Calculated properties

Task: estimate the r²SCAN+rVV10 result for ThCr2Si2-type BaRu2As2.
Answer: shear modulus 45 GPa and Young's modulus 114 GPa

Q: What does r²SCAN+rVV10 give for monoclinic CsSiO2(OH) [Cc, #9]?
A: The formation energy is -2.38 eV/atom.

Q: What does r2SCAN meta-GGA give for VCrNiGa [F-43m]?
A: The shear modulus is 73 GPa and the Young's modulus is 188 GPa.

Task: estimate the r²SCAN+U result for triclinic Na2NiMn4Cl13 (sodium nickel manganese chloride) [P-1, #2] (remark: the magnetic order is undecided).
Answer: largest atomic moment 4.48 μB, magnetisation 0.41 T and lead of parallel spins over the best other order -2 meV per magnetic atom

Task: estimate the r²SCAN+rVV10 result for monoclinic InIr2Te4 (indium iridium telluride) [C2/m, #12].
Answer: net magnetic moment 0.00 μB/atom

Q: What does r2SCAN meta-GGA give for monoclinic AuO2 (gold dioxide) [P2/m, #10]?
A: The net magnetic moment is 0.00 μB/atom.

Q: What does r2SCAN meta-GGA give for hexagonal Zr2Ni3Si (zirconium nickel silicide) [P6_3/mmc, #194]?
A: The calculated band gap is 0.00 eV.

Task: estimate the r²SCAN+rVV10 result for BrCl [P1].
Answer: volume 30.5 Å³/atom